Crystal & Functional & Shortest interfacial C–Rh bond, adsorbate C to surface Rh [Å] & Shortest interfacial O–Rh bond, adsorbate O to surface Rh [Å] & Longest C–H bond in the adsorbed species [Å] & Intra-adsorbate C–C bond length [Å] & C–O bond length in the adsorbate [Å] \\
\hline
CHCHO on Rh(111) & rev-vdW-DF2 & 2.09 & 2.07 & 1.11 & 1.43 & 1.27 \\